Computed values

Formula & Symmetry & Functional & Remark & Conduction-band effective mass [m₀] \\
\hline
CsKTeBr4I2 & No. 119 & optPBE-vdW & - & 0.36 \\
Ba3Zn2O5 & No. 71 & r²SCAN+rVV10 & doubtful & 0.66 \\
Na2La2SeS3 & No. 8 & PBEsol+D3(BJ) & doubtful & 0.52 \\
ordered Sr0.5Ca0.5O & No. 166 & AM05 & - & 0.51 \\
LuSnSbTe4 & No. 160 & optPBE-vdW & - & 0.21 \\
SrMg2TeO6 & No. 148 & r²SCAN & - & 0.44 \\
NaAuBaSe2 & No. 13 & r²SCAN & - & 0.47 \\
HgGaAlTe2SSe & No. 1 & optB86b-vdW & doubtful & 0.18 \\
K2GaH5 & P4/mmm & MS2 & - & 0.42 \\
SrCa2As2 & No. 164 & r²SCAN & - & 0.71 \\
Mg3ZnSTe3 & No. 25 & r²SCAN & - & 0.22 \\
Nb2S5 & No. 11 & rVV10 & doubtful & 0.45 \\
Ba3SrHf2Se4S4 & No. 1 & r²SCAN & doubtful & 1.45 \\
Sr2YAgS4 & No. 10 & optB88-vdW & - & 0.48 \\
Li2ZnGeS4 & No. 121 & r²SCAN & doubtful & 0.42 \\
SrSiN2 & No. 122 & PBEsol & - & 1.03 \\
Lu3AgO6 & P-1 & rev-vdW-DF2 & - & 1.27 \\
LiLuTe2 & R-3m & LDA & - & 0.33 \\
Na2InAlSe2S2 & No. 5 & r²SCAN+SOC & - & 0.30 \\
LiTaIrIn & F-43m & PBEsol & - & 0.42 \\
Cs2Be2Br3Cl3 & No. 1 & PBEsol & - & 0.37 \\
YTaN2O & Ima2 & r²SCAN & - & 0.52 \\
ScSO & No. 64 & PBEsol & doubtful & 0.67 \\
MgCd3S3Se & No. 8 & vdW-DF-C09 & - & 0.14 \\
AuBiW2O8 & I-4 & PBEsol & doubtful: two programs disagree under PBEsol & 0.96 \\
Al3BN2P2 & No. 115 & r²SCAN+rVV10 & doubtful & 0.37 \\
Te2As2Se & No. 166 & LDA & - & 0.08 \\
Au4S4I3Br & No. 1 & HSE06+D3(BJ) & - & 0.59 \\
LiScRhAs & No. 216 & LDA+SOC & - & 0.44 \\
Cu2ZnZrSe4 & No. 121 & optB88-vdW & - & 0.61 \\
CaB2S4 & No. 66 & LDA & - & 0.57 \\
LiNbOsPb & No. 216 & LDA & - & 0.39 \\